Simulation summary

Nb2WRu4Co (C2/m, no. 12)
functional: vdW-DF
computed energy band gap: 0.0 eV